Computed values

PBE0@PBE predicts that Ge6TeSe5 (space group Cm) has a calculated band-gap energy of 1.3 eV.
HSE06 hybrid DFT gives a (100) slab of Pd8AgZn2 intermetallic (space group C2/m) (6.5 Å film) a calculated band-gap energy of 0.0 eV.
GGA-PBEsol gives a FrSeO2F(010) slab (space group P21/m) (13.2 Å film) a calculated band-gap energy of 3.3 eV.
HSE06 hybrid DFT gives a slab model of the (010) surface of Fe5Ni intermetallic (about 15 Å thick ({110} on the underlying cubic axes), with Mn for the outermost Fe) a calculated band-gap energy of 0.0 eV.
HSE06 hybrid DFT predicts that a (001) slab of Zr8Cu intermetallic (space group I4/mmm) (6.3 Å film) has a calculated band-gap energy of 0.0 eV.
GW (G₀W₀@r2SCAN) gives a cotunnite lead(II) chloride(001) slab (space group Pnma) (5.0 Å film) a calculated band-gap energy of 4.9 eV. As measured, bulk PbCl2 (orthorhombic, Pnma) has a band gap of 4.88 eV (298 K).
GGA-PBEsol gives ZrMnRhGe (space group F-43m) a calculated band-gap energy of 0.2 eV.
rev-vdW-DF2 predicts that a slab model of the (100) surface of La2Pd2Sn intermetallic (about 12 Å thick (on the ordered crystal's own axes)) has a calculated band-gap energy of 0.0 eV.
HSE06 hybrid DFT gives a (110) slab of CrPt5 intermetallic (space group P4/mmm) (7.7 Å film) a calculated band-gap energy of 0.0 eV.
r2SCAN+SOC gives a (010) slab of SrLaGa2 intermetallic (space group P21/m) (10.8 Å film) a calculated band-gap energy of 0.0 eV.
HSE06@PBE predicts that a cubic boron arsenide(110) slab (space group F-43m) (16.9 Å film) has a calculated band-gap energy of 1.1 eV. As measured, BAs (cubic, F-43m) has a band gap of 2.1 eV (single crystal, (110) face, approximate, interior of cleaved surface, p-type, possible tip-induced band bending, scanning tunnelling spectroscopy).
HSE06 hybrid DFT predicts that the (100) surface of TaNiGe (space group Pnma) (9.3 Å film) has a calculated band-gap energy of 0.0 eV.